Computed values

Calculations on trigonal intermetallic ScZrAu<sub>2</sub>Zn<sub>2</sub> (P-3m1) with DFT-r2SCAN yield a Sc 3d projected DOS at the Fermi level (states/eV per Sc atom) of 0.71, a Zr 4d projected DOS at the Fermi level (states/eV per Zr atom) of 1.25, an Au 5d projected DOS at the Fermi level (states/eV per Au atom) of 0.079 and a Zn 3d projected DOS at the Fermi level (states/eV per Zn atom) of 0.009.

With DFT-r2SCAN, we obtain for orthorhombic intermetallic ZrSn<sub>2</sub> (Fddd) a Zr 4d projected DOS at the Fermi level (states/eV per Zr atom) of 0.65, a Sn 5s projected DOS at the Fermi level (states/eV per Sn atom) of 0.019 and a Sn 5p projected DOS at the Fermi level (states/eV per Sn atom) of 0.15.

Calculations on tetragonal intermetallic LaAuGa<sub>5</sub> (P4/mmm) with DFT-r2SCAN yield a La 5d projected DOS at the Fermi level (states/eV per La atom) of 0.38, a La 4f projected DOS at the Fermi level (states/eV per La atom) of 0.18, an Au 5d projected DOS at the Fermi level (states/eV per Au atom) of 0.10, a Ga 4s projected DOS at the Fermi level (states/eV per Ga atom) of 0.084 and a Ga 4p projected DOS at the Fermi level (states/eV per Ga atom) of 0.30.

With DFT-r2SCAN, we obtain for TiNi2Ir (P4/mmm) a Ti 3d projected DOS at the Fermi level (states/eV per Ti atom) of 0.18, a Ni 3d projected DOS at the Fermi level (states/eV per Ni atom) of 0.66 and an Ir 5d projected DOS at the Fermi level (states/eV per Ir atom) of 0.42.

With r²SCAN+rVV10, we obtain for Ba3AlO (Pm-3m) a Ba 5d projected DOS at the Fermi level (states/eV per Ba atom) of 0.56, an Al 3p projected DOS at the Fermi level (states/eV per Al atom) of 1.52 and an O 2p projected DOS at the Fermi level (states/eV per O atom) of 0.007.

With r²SCAN+rVV10, we obtain for monoclinic lanthanum platinum selenide La<sub>6</sub>PtSe<sub>5</sub> (C2/m) a La 5d projected DOS at the Fermi level (states/eV per La atom) of 0.63, a La 4f projected DOS at the Fermi level (states/eV per La atom) of 0.083, a Pt 5d projected DOS at the Fermi level (states/eV per Pt atom) of 0.059 and a Se 4p projected DOS at the Fermi level (states/eV per Se atom) of 0.050.

With DFT-r2SCAN, we obtain for rhombohedral intermetallic MgAgAu<sub>4</sub>Zn<sub>2</sub> (R-3m) an Ag 4d projected DOS at the Fermi level (states/eV per Ag atom) of 0.056, an Au 5d projected DOS at the Fermi level (states/eV per Au atom) of 0.055 and a Zn 3d projected DOS at the Fermi level (states/eV per Zn atom) of 0.005.

Calculations on Mn3AlC2 (P63/mmc) with DFT-r2SCAN yield a Mn 3d projected DOS at the Fermi level (states/eV per Mn atom) of 0.25, an Al 3p projected DOS at the Fermi level (states/eV per Al atom) of 0.12 and a C 2p projected DOS at the Fermi level (states/eV per C atom) of 0.068.

Calculations on tetragonal intermetallic Eu<sub>2</sub>ZnAl<sub>7</sub> (P4mm) with DFT-r2SCAN yield a Eu 5d projected DOS at the Fermi level (states/eV per Eu atom) of 0.25, a Eu 4f projected DOS at the Fermi level (states/eV per Eu atom) of 0.28, a Zn 3d projected DOS at the Fermi level (states/eV per Zn atom) of 0.006 and an Al 3p projected DOS at the Fermi level (states/eV per Al atom) of 0.15.

With DFT-r2SCAN, we obtain for rhombohedral intermetallic Ba<sub>12</sub>RhAu<sub>6</sub> (R-3) a Ba 5d projected DOS at the Fermi level (states/eV per Ba atom) of 0.69, a Rh 4d projected DOS at the Fermi level (states/eV per Rh atom) of 0.063 and an Au 5d projected DOS at the Fermi level (states/eV per Au atom) of 0.020.

With DFT-r2SCAN, we obtain for orthorhombic intermetallic WNi<sub>6</sub>Ir (Fmmm) a W 5d projected DOS at the Fermi level (states/eV per W atom) of 0.47, a Ni 3d projected DOS at the Fermi level (states/eV per Ni atom) of 0.84 and an Ir 5d projected DOS at the Fermi level (states/eV per Ir atom) of 1.03.

Calculations on hexagonal Ti<sub>3</sub>GeN<sub>2</sub> (P6<sub>3</sub>/mmc) with DFT-r2SCAN yield a Ti 3d projected DOS at the Fermi level (states/eV per Ti atom) of 0.69, a Ge 4s projected DOS at the Fermi level (states/eV per Ge atom) of 0.040, a Ge 4p projected DOS at the Fermi level (states/eV per Ge atom) of 0.18 and a N 2p projected DOS at the Fermi level (states/eV per N atom) of 0.088.